[transition-state theory on ωB97M-V//r2SCAN+rVV10] amorphous SiO₂ surface bearing 4.1 OH groups per nm², H2O adsorbed on a full inhibitor layer of bis(dimethylamino)dimethylsilane (bound by SiMe2(NMe2)2 + H* → SiC4H12N* + C2H7N; 2.1 per nm²), 1.45 nm² surface unit cell, gas-phase pressure of 10 Pa (remark: r2SCAN+rVV10 missed its lab check on layers' densities and losses; one patch of a glass that a learned potential made; the slab has a lower form): log10 θeq of the intact molecule at 250 °C, neglecting reactions = -7.5
[transition-state theory on ωB97M-V//r2SCAN+rVV10] amorphous Al₂O₃ surface bearing 7.2 OH groups per nm², trimethylaluminium adsorbed on a full inhibitor layer of aniline (bound by aniline + OH* → C6H6N* + H2O; 4.5 per nm²), 1.11 nm² surface unit cell, gas-phase pressure of 10 Pa (remark: not checked against measurements; one patch of a glass that a learned potential made; the slab has a lower form; with estimated vibrations): log10 θeq of the intact molecule at 250 °C, neglecting reactions = -12.0
[transition-state theory on r2SCAN+rVV10] bare TiN(100), MoOCl4 adsorbed on a full inhibitor layer of butanal (bound by butanal → C4H7O* + ½ H2; 5.6 per nm²), 1.78 nm² cell, gas at 10 Pa (remark: not checked against measurements; each molecule is taken to wait as the bound ion; the adsorbed precursor is ionized, so this holds only at about one per cell; with estimated vibrations): log10 θeq of the intact molecule at 400 °C, neglecting reactions = -0.9
[transition-state theory on rev-vdW-DF2//r2SCAN+rVV10] β-Si₃N₄(0001) surface with OH and NH densities of 6.0 and 6.0 nm⁻², respectively, dicarbonyl(cyclopentadienyl)(ethyl)ruthenium adsorbed, 1.50 nm² surface unit cell, gas-phase pressure of 10 Pa (remark: not checked against measurements; the slab has a lower form): log10 θeq of the intact molecule at 250 °C, neglecting reactions = -9.0
[transition-state theory on rev-vdW-DF2//r2SCAN+rVV10] clean Ru(0001), bis(ethylcyclopentadienyl)ruthenium adsorbed on a full inhibitor layer of chlorotrimethylsilane (bound by SiMe3Cl → SiC3H8Cl* + ½ H2; 1.9 per nm²), less one molecule per cell,, 1.57 nm² surface unit cell, gas-phase pressure of 10 Pa (remark: not checked against measurements; the inhibitors move aside, over an unknown barrier; the reference layer relaxed to a lower form; with estimated vibrations): log10 θeq of the intact molecule at 250 °C, neglecting reactions = 0.0
[transition-state theory on rev-vdW-DF2//r2SCAN+rVV10] clean W(110), HfCl4 adsorbed on a full inhibitor layer of 1-hexene (bound by BuCHCH2 → C6H11* + ½ H2; 3.4 per nm²), 1.48 nm² surface unit cell, gas-phase pressure of 10 Pa (remark: not checked against measurements; with estimated vibrations): log10 θeq of the intact molecule at 250 °C, neglecting reactions = -9.1
[transition-state theory on rev-vdW-DF2//r2SCAN+rVV10] clean Mo(110), bis(ethylbenzene)molybdenum adsorbed on a full inhibitor layer of (dimethylamino)trimethylsilane (bound by SiMe3(NMe2) → SiC5H14N* + ½ H2; 2.0 per nm²), less one molecule per cell,, 1.54 nm² surface unit cell, gas-phase pressure of 10 Pa (remark: not checked against measurements; a structure isn't fully relaxed; with estimated vibrations): log10 θeq of the intact molecule at 250 °C, neglecting reactions = 0.0
[transition-state theory on rev-vdW-DF2//r2SCAN+rVV10] amorphous HfO₂ surface bearing 6.7 OH groups per nm², imidazole adsorbed, 1.19 nm² surface unit cell, gas-phase pressure of 10 Pa (remark: not checked against measurements; one patch of a glass that a learned potential made): log10 θeq of the intact molecule at 250 °C, neglecting reactions = -1.5